otherwise clean Si(001)-2×1, band of the Si-Cl stretch of Cl bonded to Si (mixed with the motion of the slab's own bonds; one mode per cell) at the reacting site before the step Cl* + H* → HCl(g) (at neighbouring atoms of two dimers in one row (Si-Cl and Ge-H)), 2.4 nm² cell
functional: rev-vdW-DF2
remark: not checked against measurements
IR band intensity per simulation cell (electric field along the surface normal): 24 km/mol

a-SiO2 terminated by OH at an areal density of 4.1 nm⁻², band of the bend of OH bonded to Si (mixed with the rock of CH3 bonded to N; 2 modes per cell) at the reacting site after the step O-H* + O-Hf(C5H5)(NMe2)2* → (O)2Hf(C5H5)(NMe2)* + HNMe2 (earlier: HfCp(NMe2)3 binds at O-H and loses NMe2 as HNMe2), in-plane cell area of 1.5 nm²
functional: rev-vdW-DF2
remark: not checked against measurements; one small patch, and a learned potential made the glass; the product may have lower forms
IR band intensity per simulation cell (electric field along the surface normal): 51 km/mol

β-Si3N4(0001) surface terminated with 6.0 NH2 and 6.0 NH per nm², band of the N-H stretch of hydrogen-bonded NH bonded to two Si (the lower in wavenumber of 2 such; one mode per cell) at the reacting site after the step N-H* + SiMe3Cl → N-SiMe2Cl* + CH4, in-plane cell area of 1.5 nm²
functional: rev-vdW-DF2
remark: not checked against measurements; the product may have lower forms
IR band intensity per simulation cell (electric field along the surface normal): 89 km/mol

clean (2 × 1) Ge(001) surface, band of the Ge-Si stretch of SiH2 bonded to Ge and Si (one mode per cell) at the reacting site after the step Si2H6(g) → Si2H5* + H* (at neighbouring atoms of two dimers in one row (bare Ge and bare Ge)), in-plane cell area of 2.6 nm²
functional: rev-vdW-DF2
remark: not checked against measurements; the product may have lower forms
IR band intensity per simulation cell (electric field along the surface normal): 0.1 km/mol

hydroxylated α-Al2O3(0001), with 15.3 bridging OH per nm², band of the bend of OH bonded to two Al and Hf (the lower in wavenumber of 2 such; one mode per cell) at the reacting site after the step O-H* + HfI4 → O-HfI3* + HI, 1.4 nm² cell
functional: GGA-PBEsol
remark: not checked against measurements; the product may have lower forms
IR band intensity per simulation cell (electric field along the surface normal): 63 km/mol